We ran r²SCAN+SOC on neutral interstitial H in YScSe2 (R3m) (28-atom cell) and found that its mean density of states in a window of roughly ±0.4 eV centred on EF is 0.454 states/eV per atom.